Calculated properties

compound & symmetry & case & method & remark & result \\
\hline
the reaction H2* → 2 H* on Al-terminated γ-TiAl(110) precovered with 11.0 Cl per nm² & - & 1.37 nm² cell & harmonic transition-state theory on optB88-vdW//rev-vdW-DF2 & the same calculation in rev-vdW-DF2 missed its lab check on clean surfaces' barriers; the layer has a lower arrangement that the search missed; the barrier may be too high, as the path starts above the reactants' lowest state; the surface itself rearranges; counts from the reactant's rearranged layer; the top may be too high, as its layer is in a higher form than the reactant's; may include a further rebuilding of the surface; the layer is metastable; the saddle is mainly another motion than the bond's breaking & log10 of the reaction probability per collision from the gas (300 °C, if the layer doesn't block it) -16.8 \\
(101) surface of α-cristobalite SiO$_2$ with 4.9 Q³ silanols/nm² & - & band of the Hf-N stretch of N bonded to two C and Hf (mixed with the rock of CH3 bonded to N; symmetric N-C stretch of CH3 bonded to N; one mode per cell) at the reacting site after the step O-H* + HfCp(NMe2)3 → O-Hf(NMe2)3* + CpH, in-plane cell area of 1.6 nm² & rev-vdW-DF2 & the product may have lower forms & mean length of the stretching bonds 2.030 Å \\
short-circuited HfN(111)/Pca2_1-HfO$_2$(001)/HfN(111) heterostructure with each electrode terminated by its N plane & - & thickness: 8 cation planes, electrodes: HfN (B1) strained to the film, model: abrupt single-domain, P reference: cubic fluorite & r2SCAN+rVV10 & not checked against measurements & lower principal strain of the electrode to fit the film (positive if tensile) -5.8 %; higher principal strain of the electrode to fit the film (positive if tensile) -5.5 % \\
amorphous SiO2 on rutile SnO2(101) & - & Si atom (bonded to 4 O at 1.60 to 1.64 Å; 5.9 Å into the amorphous SiO2 from the interface) in a stack & PBEsol ΔSCF on HSE06 geometries & atoms' shifts narrowly missed their lab check; one small model of the interface; the frozen core made Si's shifts 12% too large in test molecules & core-level Si 2p binding-energy shift (relative to the mean line inside the amorphous SiO2) 0.02 eV; initial-state part of the Si 2p shift (relative to the mean line inside the amorphous SiO2) 0.02 eV; final-state (screening) part of the Si 2p shift (relative to the mean line inside the amorphous SiO2) 0.00 eV \\
HfZrO4 & Pc & Al on Zr's site next to Y on Hf's site, polar orthorhombic phase, Hf and Zr in alternate (001) planes, charge -1, spin 1/2, about C1 symmetry, nucleus: Zr with 7 O at 2.02 to 2.40 Å, 2.4 Å from the atom with the most spin & PBEsol on HSE06 geometries & this charge is never the stable one; the isotropic part is numerically unsure by about 3 MHz; the isotropic part lacks core polarization & isotropic ⁹¹Zr hyperfine coupling a 6.50 MHz \\
the aqueous cleavage of the Si-N bond of SiF3-NHCH3 (a cluster model of SiCN) by OH⁻ & - & 3 further explicit waters, etchant at 1 mol/L, associative path & DLPNO-CCSD(T)/CBS//B3LYP-D4 plus ωB97M-V/SMD solvation & this method missed its lab check; in ωB97M-V/SMD it lies below a neighboring minimum, so is no barrier from that side & Gibbs energy of the second transition state relative to the separated reactants (2 H transfers, 25 °C) 20.6 kJ/mol \\
reaction MoCp(CO)2(NO)* → Mo(cyclo[CCHCHCHCH])(CO)2(NO)* + H* on Mo(321) precovered with 1.8 (Cp) per nm² & - & in-plane cell area 1.67 nm² & harmonic transition-state theory on RPBE//rev-vdW-DF2 & an adsorbed state may be short-lived; may be too fast, as any rise to the separated fragments isn't counted & log10 of the forward rate constant in s⁻¹ (200 °C) 2.6; log10 of the forward rate constant in s⁻¹ (300 °C) 4.4; log10 of the forward rate constant in s⁻¹ (400 °C) 5.7 \\
SiH$_4$* on Si-terminated tetragonal MoSi$_2$(112) with Cl* preadsorbed at 8.1 nm⁻² & - & in-plane cell area 1.24 nm² & rev-vdW-DF2 & the surface itself rearranges; the layer has a lower arrangement that the search missed; may include a further rebuilding of the surface & longest Si-H bond length within the adsorbate 1.50 Å \\
non-crystalline In–Ga–Zn oxide with [In]:[Ga]:[Zn] = 5:1:6 & - & O atom (bonded to 4 In; 3.44 Å from the defect) at an O vacancy with one H 2.5 Å away (charge -1; as H on metal; the missing O was bonded to 3 In; the metals nearest to the vacant site are In at 1.9 Å, In at 2.2 Å, In at 2.4 Å, In at 2.5 Å and Ga at 3.6 Å) & LAK on r2SCAN geometries & such values missed their lab check; a learned potential made the glass; it may ionize in a larger cell; metals trap two of the electrons, and in HSE06 such forms are almost never as stable as charge +1; includes a lasting rearrangement of the glass & quadrupole coupling C_Q of ¹⁷O 2.13 MHz \\
the reaction HfNBr* → HfBr* + N* on Hf/N-terminated HfN(100) & - & - & rev-vdW-DF2 & this method puts whole depositions too far uphill & reaction energy (each species adsorbed separately) 2.90 eV \\
non-polar orthorhombic (Pbcn) Hf0.5Zr0.5O2 with Al on 6.25% of the cation sites and F on 3.12% of the anion sites & - & stress-free, one quasi-random Hf15Zr15Al2O62F2 cell & PBEsol & not checked against measurements & energy relative to the polar Pca21 phase 57.1 meV per formula unit \\
reaction Co(iPr-amd)2* → Co(CH3CH(CH3)NC(CH2)NCH(CH3)CH3)(iPr-amd)* + H* on Si-terminated CoSi2(111) precovered with 2.0 N(CH3)2 per nm² & - & 1.49 nm² cell, iPr-amd: N,N'-diisopropylacetamidinate & harmonic transition-state theory on optB88-vdW//rev-vdW-DF2 & the same calculation in rev-vdW-DF2 missed its lab check on clean surfaces' barriers; may be too fast, as any rise to the separated fragments isn't counted & log10 of the forward rate constant in s⁻¹ (200 °C) 1.2; log10 of the forward rate constant in s⁻¹ (300 °C) 3.0; log10 of the forward rate constant in s⁻¹ (400 °C) 4.3; log10 of the reaction probability per collision from the gas (300 °C, if the layer doesn't block it) -1.5 \\